Relaxed structures from a DFT study of interstitial Li at the threading edge (a-type) dislocation in AlN (P63mc)

They can include metastable forms and reference structures, such as a clean host or a free molecule. Learned potentials proposed many of the starting structures, and made any amorphous part.

The defect in the dipole's cell (Al340LiN340, charge +1), relaxed in r2SCAN:
681
Lattice="26.4386 0 -0.0002 1.6211 26.9622 -0.0001 0 0 9.9566" pbc="T T T"
Al 25.025 16.456 0
Al 26.281 19.349 0.02
Al 2.839 19.526 0
Al 22.198 24.471 0.001
Al 25.586 24.643 0.01
Al 24.311 22.011 0.081
Al 21.702 20.554 1.724
N 8.972 9.059 1.819
N 20.774 18.965 1.813
N 18.942 0.18 1.901
N 22.211 0.172 1.906
N 15.639 0.326 1.898
N 25.523 0.296 1.904
N 2.406 0.454 1.9
N 12.314 0.531 1.898
N 5.723 0.609 1.9
N 9.015 0.655 1.9
N 20.583 2.822 1.896
N 23.824 2.849 1.898
N 17.342 2.884 1.896
N 0.667 2.964 1.899
N 14.052 3.043 1.897
N 3.984 3.129 1.899
N 7.345 3.317 1.901
N 10.699 3.272 1.899
N 19.017 5.508 1.891
N 22.197 5.485 1.891
N 25.391 5.542 1.894
N 15.816 5.614 1.895
N 2.183 5.677 1.899
N 12.544 5.821 1.902
N 5.482 5.896 1.906
N 8.986 6.245 1.929
N 20.658 8.181 1.882
N 23.724 8.196 1.884
N 17.611 8.263 1.881
N 26.775 8.306 1.884
N 14.618 8.438 1.877
N 3.328 8.502 1.88
N 11.738 8.712 1.855
N 6.192 8.788 1.854
N 19.198 10.932 1.872
N 22.183 10.882 1.874
N 25.165 10.967 1.878
N 16.254 11.109 1.873
N 1.666 11.167 1.88
N 4.571 11.408 1.872
N 13.354 11.351 1.869
N 7.474 11.634 1.855
N 10.468 11.611 1.855
N 20.697 13.587 1.863
N 23.648 13.614 1.871
N 17.779 13.772 1.868
N 26.556 13.839 1.881
N 14.878 14.018 1.872
N 3.033 14.064 1.88
N 11.958 14.231 1.868
N 5.969 14.256 1.871
N 8.967 14.313 1.867
N 22.161 16.227 1.854
N 19.279 16.405 1.856
N 25.016 16.495 1.882
N 1.492 16.728 1.887
N 16.402 16.688 1.871
N 4.447 16.902 1.881
N 13.466 16.883 1.872
N 7.453 16.991 1.876
N 10.474 16.986 1.874
N 23.387 19.175 1.871
N 18.014 19.342 1.867
N 26.296 19.384 1.9
N 2.843 19.537 1.89
N 15.063 19.53 1.874
N 5.894 19.643 1.885
N 12.038 19.641 1.878
N 8.97 19.68 1.881
N 20.275 21.827 1.876
N 24.268 21.923 1.9
N 16.994 22.077 1.891
N 27.47 22.109 1.895
N 4.211 22.236 1.896
N 13.768 22.243 1.889
N 7.398 22.318 1.891
N 10.579 22.323 1.889
N 22.206 24.419 1.919
N 18.852 24.566 1.9
N 25.576 24.597 1.919
N 2.459 24.762 1.903
N 15.519 24.782 1.895
N 5.741 24.9 1.898
N 12.242 24.929 1.895
N 8.995 24.969 1.896
Al 18.531 21.082 2.445
Al 18.952 1.998 2.475
Al 22.205 1.986 2.478
Al 15.668 2.136 2.473
Al 25.489 2.093 2.48
Al 2.359 2.247 2.479
Al 12.342 2.341 2.474
Al 5.693 2.415 2.477
Al 9.015 2.472 2.475
Al 20.6 4.623 2.477
Al 23.804 4.649 2.478
Al 17.394 4.687 2.476
Al 0.597 4.757 2.48
Al 14.144 4.84 2.478
Al 3.874 4.918 2.481
Al 7.249 5.116 2.494
Al 10.812 5.061 2.503
Al 19.106 7.304 2.478
Al 22.194 7.28 2.479
Al 25.285 7.337 2.481
Al 16.048 7.41 2.48
Al 1.91 7.467 2.484
Al 13.053 7.594 2.482
Al 4.896 7.658 2.484
Al 10.208 7.901 2.485
Al 7.696 7.959 2.494
Al 20.675 9.968 2.477
Al 23.697 9.984 2.48
Al 17.673 10.055 2.476
Al 26.696 10.099 2.481
Al 14.723 10.237 2.474
Al 3.203 10.298 2.479
Al 11.822 10.495 2.47
Al 6.099 10.556 2.474
Al 8.965 10.758 2.47
Al 19.19 12.709 2.473
Al 22.178 12.655 2.476
Al 25.161 12.746 2.481
Al 16.257 12.901 2.471
Al 1.647 12.962 2.48
Al 13.352 13.142 2.471
Al 4.56 13.191 2.477
Al 7.482 13.382 2.476
Al 10.444 13.363 2.474
Al 20.674 15.342 2.469
Al 23.654 15.37 2.483
Al 17.761 15.553 2.467
Al 26.549 15.626 2.484
Al 14.872 15.811 2.47
Al 3.026 15.852 2.482
Al 5.975 16.027 2.479
Al 11.943 16.006 2.474
Al 8.963 16.082 2.476
Al 22.138 17.949 2.474
Al 19.302 18.166 2.464
Al 24.927 18.275 2.464
Al 1.408 18.515 2.491
Al 16.471 18.483 2.467
Al 4.401 18.684 2.481
Al 13.516 18.668 2.472
Al 7.443 18.771 2.477
Al 10.493 18.766 2.474
Al 25.962 21.167 2.459
Al 2.667 21.315 2.484
Al 15.317 21.304 2.462
Al 5.829 21.426 2.477
Al 12.145 21.424 2.47
Al 8.987 21.464 2.473
Al 20.484 23.634 2.454
Al 23.947 23.664 2.497
Al 17.125 23.87 2.464
Al 27.292 23.89 2.484
Al 4.136 24.023 2.479
Al 13.841 24.034 2.47
Al 7.383 24.108 2.475
Al 10.607 24.114 2.473
Al 22.195 26.271 2.475
Al 18.883 26.386 2.469
Al 25.517 26.393 2.487
Al 2.404 26.551 2.481
Al 15.556 26.586 2.47
Al 5.716 26.696 2.477
Al 12.26 26.733 2.472
Al 8.997 26.77 2.474
Li 23.708 20.58 3.112
N 10.242 7.819 4.341
N 7.668 7.856 4.343
N 8.962 10.728 4.327
N 20.668 15.322 4.344
N 22.16 17.896 4.321
N 19.346 18.169 4.338
N 18.951 2.016 4.387
N 22.207 2.002 4.389
N 25.487 2.111 4.389
N 15.666 2.159 4.386
N 2.356 2.271 4.389
N 5.694 2.439 4.392
N 12.337 2.365 4.39
N 9.013 2.494 4.391
N 20.603 4.634 4.381
N 17.397 4.699 4.381
N 23.804 4.661 4.382
N 0.591 4.772 4.383
N 3.866 4.936 4.387
N 14.147 4.859 4.385
N 7.254 5.141 4.394
N 10.787 5.098 4.391
N 19.111 7.303 4.37
N 22.194 7.282 4.372
N 25.28 7.336 4.373
N 16.062 7.4 4.368
N 1.893 7.458 4.37
N 4.861 7.63 4.363
N 13.083 7.569 4.362
N 17.668 10.042 4.363
N 20.674 9.962 4.365
N 23.699 9.977 4.367
N 26.701 10.085 4.368
N 14.718 10.217 4.363
N 3.207 10.278 4.367
N 6.101 10.526 4.353
N 11.818 10.468 4.353
N 22.18 12.645 4.361
N 19.179 12.695 4.357
N 25.174 12.73 4.365
N 1.66 12.942 4.369
N 16.244 12.885 4.361
N 13.338 13.121 4.359
N 4.572 13.172 4.364
N 10.434 13.343 4.35
N 7.487 13.363 4.351
N 23.671 15.35 4.359
N 17.758 15.544 4.354
N 26.561 15.606 4.371
N 3.032 15.837 4.372
N 14.866 15.794 4.361
N 5.979 16.016 4.365
N 11.936 15.992 4.36
N 8.961 16.072 4.36
N 24.929 18.251 4.354
N 1.389 18.506 4.384
N 16.497 18.469 4.36
N 4.392 18.681 4.377
N 13.527 18.659 4.367
N 7.44 18.77 4.372
N 10.496 18.763 4.369
N 18.597 21.091 4.387
N 25.771 21.126 4.402
N 2.609 21.321 4.397
N 15.343 21.308 4.381
N 5.812 21.435 4.385
N 12.155 21.431 4.378
N 8.986 21.473 4.379
N 20.488 23.666 4.381
N 23.905 23.68 4.423
N 17.132 23.888 4.383
N 27.263 23.885 4.399
N 4.125 24.039 4.391
N 7.38 24.125 4.385
N 10.608 24.13 4.383
N 13.846 24.05 4.383
N 22.192 26.292 4.395
N 18.88 26.412 4.387
N 25.509 26.402 4.4
N 2.397 26.568 4.393
N 15.554 26.609 4.386
N 5.714 26.718 4.39
N 8.997 26.791 4.387
N 12.259 26.754 4.386
N 22.403 20.712 4.826
Al 12.551 5.83 4.939
Al 5.465 5.904 4.938
Al 8.973 6.303 4.862
Al 8.969 9 4.94
Al 18.936 0.217 4.964
Al 22.212 0.206 4.969
Al 25.524 0.322 4.971
Al 15.628 0.362 4.961
Al 2.406 0.482 4.968
Al 5.723 0.633 4.963
Al 12.307 0.559 4.96
Al 9.012 0.677 4.96
Al 20.584 2.845 4.964
Al 17.339 2.91 4.961
Al 23.827 2.874 4.965
Al 0.667 2.99 4.965
Al 14.047 3.072 4.958
Al 3.983 3.155 4.961
Al 7.344 3.341 4.954
Al 10.695 3.303 4.952
Al 19.02 5.519 4.961
Al 22.198 5.497 4.963
Al 15.823 5.625 4.956
Al 25.387 5.555 4.962
Al 2.172 5.689 4.957
Al 20.658 8.178 4.964
Al 23.724 8.193 4.966
Al 17.612 8.256 4.963
Al 26.773 8.298 4.966
Al 14.623 8.422 4.962
Al 3.322 8.484 4.965
Al 6.197 8.748 4.955
Al 11.734 8.679 4.953
Al 19.189 10.918 4.965
Al 22.183 10.869 4.967
Al 25.173 10.95 4.969
Al 1.678 11.144 4.967
Al 16.243 11.09 4.962
Al 13.339 11.326 4.959
Al 4.584 11.382 4.964
Al 7.484 11.603 4.96
Al 10.454 11.58 4.958
Al 20.688 13.565 4.966
Al 23.658 13.588 4.972
Al 17.765 13.753 4.961
Al 26.575 13.808 4.97
Al 3.051 14.039 4.969
Al 14.859 13.993 4.96
Al 5.983 14.234 4.966
Al 11.942 14.208 4.961
Al 8.966 14.296 4.962
Al 22.159 16.181 4.969
Al 19.281 16.383 4.96
Al 25.034 16.451 4.976
Al 1.504 16.702 4.978
Al 16.392 16.664 4.96
Al 4.457 16.886 4.973
Al 13.457 16.863 4.964
Al 7.457 16.981 4.967
Al 10.471 16.973 4.965
Al 20.858 18.938 4.986
Al 18.048 19.314 4.965
Al 26.268 19.346 4.992
Al 2.832 19.525 4.981
Al 15.081 19.513 4.967
Al 5.892 19.64 4.972
Al 12.044 19.635 4.966
Al 8.972 19.678 4.968
Al 20.243 21.927 5.009
Al 16.992 22.099 4.968
Al 27.387 22.102 4.989
Al 4.193 22.247 4.975
Al 7.395 22.329 4.968
Al 10.58 22.333 4.965
Al 13.771 22.254 4.964
Al 22.198 24.48 4.972
Al 18.829 24.617 4.962
Al 25.56 24.608 4.982
Al 2.451 24.779 4.975
Al 15.51 24.81 4.962
Al 5.741 24.921 4.969
Al 12.239 24.949 4.963
Al 8.995 24.987 4.965
Al 23.413 18.978 5.083
Al 24.072 21.935 5.123
N 11.738 8.713 6.834
N 6.192 8.788 6.832
N 8.972 9.059 6.797
N 4.571 11.408 6.85
N 13.354 11.352 6.847
N 7.475 11.634 6.834
N 10.468 11.611 6.833
N 20.698 13.59 6.841
N 23.649 13.614 6.849
N 17.785 13.783 6.847
N 14.88 14.019 6.85
N 11.959 14.232 6.846
N 5.97 14.256 6.85
N 8.968 14.314 6.845
N 22.162 16.226 6.824
N 19.299 16.43 6.834
N 16.408 16.691 6.849
N 20.857 19.083 6.81
N 18.033 19.347 6.839
N 18.94 0.186 6.88
N 22.208 0.174 6.884
N 15.639 0.327 6.876
N 25.517 0.286 6.882
N 2.401 0.448 6.879
N 12.314 0.531 6.876
N 5.721 0.607 6.878
N 9.014 0.654 6.878
N 20.583 2.822 6.875
N 23.824 2.848 6.877
N 17.341 2.886 6.874
N 0.665 2.961 6.877
N 14.051 3.044 6.875
N 3.983 3.127 6.877
N 7.345 3.316 6.88
N 10.699 3.271 6.878
N 19.017 5.509 6.87
N 22.198 5.485 6.87
N 25.391 5.541 6.872
N 15.815 5.615 6.873
N 2.182 5.676 6.877
N 12.544 5.821 6.88
N 5.482 5.895 6.884
N 8.986 6.245 6.907
N 20.658 8.181 6.86
N 23.724 8.196 6.862
N 17.611 8.264 6.859
N 26.775 8.305 6.863
N 14.619 8.439 6.856
N 3.328 8.501 6.858
N 19.198 10.934 6.851
N 22.183 10.883 6.853
N 25.165 10.966 6.856
N 16.256 11.113 6.852
N 1.667 11.165 6.859
N 26.559 13.834 6.86
N 3.034 14.063 6.858
N 25.027 16.487 6.863
N 1.494 16.726 6.866
N 4.448 16.902 6.859
N 13.47 16.883 6.851
N 7.454 16.992 6.855
N 10.475 16.986 6.852
N 23.449 19.096 6.913
N 26.289 19.367 6.874
N 2.84 19.535 6.867
N 15.075 19.528 6.853
N 5.892 19.642 6.863
N 12.042 19.641 6.857
N 8.971 19.68 6.86
Al 22.171 20.642 6.854
N 20.369 21.836 6.873
N 17.01 22.076 6.868
N 27.383 22.076 6.887
N 4.191 22.231 6.875
N 13.773 22.241 6.867
N 7.393 22.316 6.87
N 10.579 22.322 6.867
N 22.199 24.444 6.893
N 18.854 24.569 6.877
N 25.548 24.568 6.895
N 2.443 24.746 6.883
N 15.522 24.78 6.873
N 5.736 24.896 6.877
N 12.243 24.928 6.873
N 8.994 24.967 6.874
N 24.052 21.861 6.975
Al 11.823 10.496 7.448
Al 8.966 10.758 7.448
Al 16.26 12.907 7.449
Al 13.354 13.142 7.449
Al 17.775 15.569 7.445
Al 14.877 15.813 7.449
Al 19.359 18.211 7.418
Al 16.49 18.484 7.448
Al 18.568 21.08 7.423
Al 2.629 21.311 7.45
Al 15.326 21.303 7.442
Al 12.147 21.424 7.448
Al 20.499 23.65 7.443
Al 17.129 23.869 7.445
Al 13.843 24.033 7.448
Al 18.883 26.387 7.45
Al 15.557 26.585 7.449
Al 18.951 2.001 7.454
Al 22.206 1.987 7.457
Al 15.668 2.136 7.452
Al 25.487 2.088 7.457
Al 2.357 2.244 7.457
Al 12.342 2.34 7.453
Al 5.692 2.414 7.455
Al 9.015 2.472 7.453
Al 20.601 4.624 7.455
Al 23.805 4.648 7.457
Al 17.393 4.688 7.454
Al 0.597 4.755 7.458
Al 14.144 4.841 7.456
Al 3.873 4.916 7.459
Al 7.249 5.115 7.472
Al 10.812 5.06 7.481
Al 19.106 7.305 7.457
Al 22.194 7.28 7.457
Al 25.285 7.337 7.46
Al 16.048 7.41 7.458
Al 1.91 7.466 7.462
Al 13.053 7.594 7.46
Al 4.896 7.657 7.462
Al 10.208 7.901 7.463
Al 7.697 7.958 7.472
Al 20.675 9.969 7.455
Al 23.697 9.984 7.458
Al 17.674 10.057 7.454
Al 26.696 10.098 7.46
Al 14.724 10.239 7.452
Al 3.204 10.297 7.457
Al 6.099 10.556 7.452
Al 19.191 12.712 7.451
Al 22.179 12.655 7.455
Al 25.162 12.745 7.459
Al 1.649 12.959 7.458
Al 4.561 13.191 7.455
Al 7.483 13.382 7.454
Al 10.444 13.363 7.452
Al 20.679 15.345 7.45
Al 23.657 15.371 7.459
Al 26.554 15.62 7.463
Al 3.027 15.852 7.46
Al 5.975 16.027 7.457
Al 11.945 16.006 7.452
Al 8.964 16.082 7.454
Al 22.15 17.944 7.461
Al 24.951 18.259 7.496
Al 1.405 18.516 7.465
Al 4.399 18.685 7.459
Al 13.523 18.668 7.45
Al 7.442 18.771 7.455
Al 10.496 18.766 7.452
Al 25.813 21.114 7.456
Al 5.819 21.425 7.453
Al 8.986 21.464 7.451
Al 23.908 23.664 7.478
Al 27.267 23.867 7.458
Al 4.128 24.018 7.456
Al 7.38 24.107 7.453
Al 10.607 24.114 7.451
Al 22.193 26.281 7.457
Al 25.509 26.38 7.456
Al 2.398 26.542 7.457
Al 5.713 26.693 7.454
Al 12.261 26.732 7.45
Al 8.996 26.769 7.452
N 19.111 7.303 9.349
N 16.061 7.4 9.346
N 1.893 7.459 9.349
N 4.861 7.63 9.341
N 13.083 7.569 9.34
N 10.242 7.819 9.319
N 7.668 7.856 9.321
N 17.668 10.042 9.342
N 20.674 9.961 9.343
N 23.699 9.976 9.345
N 26.701 10.085 9.347
N 14.717 10.217 9.341
N 3.206 10.278 9.345
N 6.101 10.526 9.331
N 11.818 10.468 9.331
N 8.962 10.728 9.305
N 22.18 12.644 9.339
N 19.178 12.693 9.335
N 25.174 12.729 9.344
N 1.659 12.943 9.348
N 16.243 12.883 9.338
N 13.338 13.12 9.338
N 4.572 13.171 9.342
N 10.434 13.343 9.328
N 7.487 13.363 9.33
N 20.667 15.319 9.326
N 23.67 15.346 9.336
N 17.754 15.539 9.33
N 14.864 15.793 9.339
N 5.979 16.015 9.343
N 11.935 15.991 9.338
N 8.961 16.072 9.339
N 22.155 17.873 9.298
N 19.318 18.154 9.287
N 16.488 18.468 9.339
N 13.523 18.659 9.344
N 7.441 18.769 9.35
N 10.495 18.763 9.346
N 18.951 2.014 9.366
N 22.207 2.004 9.367
N 25.489 2.116 9.365
N 15.666 2.157 9.364
N 2.357 2.273 9.366
N 5.694 2.44 9.37
N 12.337 2.365 9.368
N 9.014 2.494 9.369
N 20.602 4.634 9.359
N 17.397 4.698 9.359
N 23.804 4.662 9.36
N 0.592 4.773 9.361
N 3.867 4.937 9.365
N 14.147 4.858 9.363
N 7.254 5.141 9.372
N 10.788 5.098 9.369
N 22.194 7.282 9.35
N 25.28 7.337 9.351
N 26.556 15.611 9.352
N 3.032 15.837 9.351
N 24.924 18.264 9.377
N 1.393 18.506 9.361
N 4.395 18.679 9.355
N 18.57 21.086 9.352
N 25.855 21.129 9.382
N 2.633 21.319 9.363
N 15.338 21.309 9.358
N 5.818 21.434 9.36
N 12.154 21.431 9.356
N 8.988 21.473 9.357
N 20.492 23.662 9.365
N 23.928 23.708 9.396
N 17.132 23.887 9.363
N 27.272 23.895 9.376
N 4.128 24.041 9.368
N 7.381 24.125 9.363
N 10.608 24.13 9.361
N 13.845 24.051 9.361
N 22.194 26.288 9.378
N 18.881 26.406 9.367
N 25.515 26.416 9.37
N 2.4 26.574 9.369
N 15.554 26.609 9.365
N 5.715 26.72 9.368
N 8.997 26.791 9.365
N 12.259 26.754 9.364
Al 8.973 6.303 9.84
N 21.889 20.623 9.776
Al 18.936 0.213 9.942
Al 22.213 0.207 9.948
Al 25.529 0.331 9.948
Al 15.63 0.359 9.939
Al 2.409 0.486 9.945
Al 5.724 0.634 9.941
Al 12.307 0.559 9.938
Al 9.013 0.677 9.938
Al 20.583 2.845 9.943
Al 17.339 2.909 9.94
Al 23.827 2.875 9.943
Al 0.668 2.992 9.942
Al 14.048 3.071 9.936
Al 3.983 3.156 9.939
Al 7.344 3.341 9.932
Al 10.695 3.303 9.93
Al 19.02 5.519 9.939
Al 22.198 5.497 9.941
Al 15.823 5.625 9.934
Al 25.388 5.555 9.94
Al 2.172 5.69 9.935
Al 12.551 5.829 9.917
Al 5.465 5.904 9.916
Al 20.658 8.178 9.943
Al 23.724 8.193 9.944
Al 17.612 8.255 9.941
Al 26.773 8.298 9.944
Al 14.623 8.422 9.94
Al 3.322 8.485 9.944
Al 6.197 8.748 9.934
Al 11.734 8.679 9.931
Al 8.969 8.999 9.918
Al 19.189 10.916 9.943
Al 22.183 10.869 9.946
Al 25.173 10.95 9.947
Al 1.677 11.145 9.946
Al 16.242 11.089 9.94
Al 13.339 11.326 9.938
Al 4.584 11.382 9.943
Al 7.484 11.603 9.938
Al 10.454 11.58 9.936
Al 20.687 13.563 9.944
Al 23.658 13.587 9.95
Al 17.763 13.751 9.938
Al 26.573 13.811 9.949
Al 3.051 14.039 9.947
Al 14.859 13.992 9.938
Al 5.983 14.234 9.944
Al 11.942 14.208 9.939
Al 8.966 14.296 9.94
Al 19.275 16.381 9.932
Al 16.391 16.662 9.937
Al 13.456 16.864 9.941
Al 7.457 16.98 9.945
Al 10.47 16.973 9.943
Al 20.827 18.932 9.893
Al 18.04 19.313 9.938
Al 15.076 19.515 9.943
Al 5.894 19.64 9.95
Al 12.042 19.636 9.944
Al 8.972 19.678 9.946
Al 20.29 21.858 9.878
Al 16.995 22.093 9.937
Al 27.445 22.113 9.949
Al 4.205 22.248 9.95
Al 7.398 22.329 9.946
Al 10.58 22.333 9.943
Al 13.77 22.254 9.941
Al 18.838 24.603 9.94
Al 15.512 24.808 9.94
Al 5.743 24.923 9.947
Al 12.239 24.95 9.941
Al 8.996 24.988 9.943
Al 22.16 16.177 9.952
Al 1.504 16.703 9.955
Al 4.458 16.885 9.951
Al 23.36 19.065 9.955
Al 2.46 24.789 9.952
